First-principles data

## FrHS₂O₇ (#2)
r2SCAN results
mean Bader basin volume (Fr): 41.6 Å³
mean Bader basin volume (H): 1.3 Å³
mean Bader basin volume (S): 3.9 Å³
mean Bader basin volume (O): 17.6 Å³

## FeCo₂ (#10)
r2SCAN results
mean Bader basin volume (Fe): 11.0 Å³
mean Bader basin volume (Co): 11.4 Å³

## V₃W₃B₈ (#25)
r2SCAN results
mean Bader basin volume (V): 8.3 Å³
mean Bader basin volume (W): 12.9 Å³
mean Bader basin volume (B): 7.9 Å³

## Ca₂Ni₄RhSb₃ (#115)
r2SCAN results
mean Bader basin volume (Ca): 13.6 Å³
mean Bader basin volume (Ni): 15.5 Å³
mean Bader basin volume (Rh): 20.6 Å³
mean Bader basin volume (Sb): 24.9 Å³

## LaTe3 (Cmcm)
r2SCAN+rVV10 results
mean Bader basin volume (La): 22.2 Å³
mean Bader basin volume (Te): 35.7 Å³

## SrPt₆B₂ (#191)
r2SCAN results
mean Bader basin volume (Sr): 16.6 Å³
mean Bader basin volume (Pt): 20.5 Å³
mean Bader basin volume (B): 5.9 Å³

## Zr3MoMn8 (P1)
r2SCAN results
mean Bader basin volume (Zr): 15.5 Å³
mean Bader basin volume (Mo): 20.2 Å³
mean Bader basin volume (Mn): 15.5 Å³

## C₂₀H₁₆Br₂Fe₂ (#14)
r2SCAN+rVV10 results
mean Bader basin volume (Fe): 10.2 Å³
mean Bader basin volume (C): 10.6 Å³
mean Bader basin volume (H): 6.7 Å³
mean Bader basin volume (Br): 36.0 Å³

## Li₂AgCrF₈ (#65)
r2SCAN+U results
mean Bader basin volume (Li): 3.2 Å³
mean Bader basin volume (Ag): 15.3 Å³
mean Bader basin volume (Cr): 6.3 Å³
mean Bader basin volume (F): 13.7 Å³

## Nb₃Mo₂Mn (#65)
r2SCAN results
mean Bader basin volume (Nb): 15.5 Å³
mean Bader basin volume (Mo): 18.3 Å³
mean Bader basin volume (Mn): 15.1 Å³

## PaNiAs (#187)
r2SCAN results
mean Bader basin volume (Pa): 20.7 Å³
mean Bader basin volume (Ni): 14.4 Å³
mean Bader basin volume (As): 18.9 Å³

## LiSnRuO₄ (#74)
r2SCAN results
mean Bader basin volume (Li): 3.4 Å³
mean Bader basin volume (Sn): 10.2 Å³
mean Bader basin volume (Ru): 11.8 Å³
mean Bader basin volume (O): 13.6 Å³